DFT results

compound & system & method & surface formation energy [J m⁻²] \\
\hline
D022 tantalum trialuminide (100) surface & 7.7 Å slab & PET-MAD-S 1.6 (machine-learned potential) & 2.20 \\